First-principles data

DFT (r2SCAN) predicts that the (011̄2) MgNbO₃ surface in #161 has a surface energy of 1.30 J m-2.

DFT (r2SCAN) predicts that Th₂SnO₂ in #139 has a cell volume per atom of 20.8 Å^3/atom.

DFT (r2SCAN) predicts that MnIrGa in #119 has a magnetic moment of 0.00 Bohr magnetons per atom.

hybrid DFT (HSE06) gives Nd₄CuMn₃P₃O₄Te in #129 (remark: 4f levels left out) a calculated minimum direct band gap of 1.23 eV.

r2SCAN+U predicts that TiVO₄ in #4 has an E_form of -2.87 eV per atom.

DFT (r2SCAN) predicts that the (101̄) KBe₅Al₄B₁₁O₂₈ surface in #3 has a surface energy of 1.43 J m-2.

a learned potential, on a structure that the potential relaxed and DFT didn't gives calcium phosphide (Ca₃P₂) in #167 a volume of the MLFF-optimized structure without DFT optimization of 28.71 Å^3/atom, a MLFF formation energy E_form of the MLFF-optimised structure without DFT re-optimisation of -1.226 eV per atom and a machine-learned force field energy above the hull of competing phases (MLFF-optimised geometry, not optimised by DFT) of 40 meV/atom. As measured, Ca3P2 (phase not stated) has a formation enthalpy of -506.5 kJ/mol (298 K, relative to white phosphorus).

r2SCAN+rVV10 predicts that GaP₃N₆ in #14 has an E_form of -0.53 eV per atom.

r2SCAN+U gives cobaltous arsenate (Co₃(AsO₄)₂) in #166 a magnetic moment of 0.00 Bohr magnetons per atom.

r2SCAN+U gives SrCu₂O₃ in #141 (remark: not an altermagnet) a current spin polarization P (maximized over direction) of 0.00 %, a largest altermagnetic splitting between spin-up and spin-down bands of 0.00 eV and a mean altermagnetic band splitting of 0.000 eV.

DFT (r2SCAN) gives CaCuMgVSe₄ in #129 a cell volume per atom of 21.1 Å^3/atom.

DFT (r2SCAN) gives Fe2Rh3Al5 in P4/mmm a maximum local moment m_max of 2.08 μB, a μ_0M_s of 0.00 T, an absolute DOS spin polarization at EF of 0.00 % and an energy advantage of parallel spin alignment over the best alternative arrangement of -30 meV per magnetic atom.

r2SCAN+rVV10 predicts that Pb₂ZrO₅ in #14 has a cell volume per atom of 14.1 Å^3/atom.

DFT (r2SCAN) predicts that CoPd₅ in #123 has a maximum local moment m_max of 2.29 μB, a μ_0M_s of 0.49 T, an absolute DOS spin polarization at EF of 66 % and an energy advantage of parallel spin alignment over the best alternative arrangement of 17 meV per magnetic atom.

DFT (r2SCAN) gives BaZrSnO₅ in #8 a calculated density of 5.93 g/cm3, a signed distance to the hull of all other phases (positive above) of 120 meV/atom and a cohesive energy of 5.99 eV per atom.

r2SCAN+U gives Al₂Ti₃O₅ in #12 an E_form of -2.49 eV per atom.

r2SCAN+rVV10 gives NaBi₂SbO₆ in #14 (ISPIN = 1) an E_form of -1.59 eV per atom.

r2SCAN+U predicts that LaCu₆Ta₄Tc₄O₂₄ in #195 has a calculated density of 7.72 g/cm3.

DFT (r2SCAN) gives Y₂MoO₅ in #2 a calculated density of 5.66 g/cm3, a signed distance to the hull of all other phases (positive above) of 10 meV/atom and a cohesive energy of 6.77 eV per atom.

DFT (r2SCAN) predicts that lithium metaborate (LiBO₂) in #9 has a bulk elastic modulus of 170 GPa.

DFT (r2SCAN) gives tantalum dioxide (TaO₂) in #14 (ISPIN = 1) an E_form of -2.85 eV per atom.

DFT (r2SCAN) gives CaSiAs₂S₆ in #1 a calculated minimum direct band gap of 1.53 eV.

DFT (r2SCAN) predicts that the (100) Cs₂HgSn surface in #63 has an IP of 1.52 eV.

DFT (r2SCAN) gives SrMnGe in #129 a cell volume per atom of 25.1 Å^3/atom.

rev-vdW-DF2 predicts that C₁₄H₆N₆Se in #2 has a cell volume per atom of 10.6 Å^3/atom.

HSE06+D3 predicts that C₁₂H₈N₄S₂ in #14 has a calculated E_gap of 1.01 eV.

r2SCAN+rVV10 gives Bi₂Cu₂O₅ in #84 a calculated density of 8.67 g/cm3, a signed distance to the hull of all other phases (positive above) of 83 meV/atom and a cohesive energy of 4.11 eV per atom.

DFT (r2SCAN) predicts that YBiO₄ in #14 has a bulk elastic modulus of 158 GPa.

hybrid DFT (HSE06) predicts that BaCeN₂ in #194 has a calculated E_gap of 1.43 eV.

DFT (r2SCAN) gives VWNi₂ in #65 a cell volume per atom of 12.4 Å^3/atom.

DFT (r2SCAN) gives the (101̄1) NaFe₄N₄ surface in #164 a work function of 4.18 eV.

a learned potential, on a structure that the potential relaxed and DFT didn't gives ZrB₆ in #164 a volume of the MLFF-optimized structure without DFT optimization of 8.41 Å^3/atom, a MLFF formation energy E_form of the MLFF-optimised structure without DFT re-optimisation of -0.358 eV per atom and a machine-learned force field energy above the hull of competing phases (MLFF-optimised geometry, not optimised by DFT) of 104 meV/atom.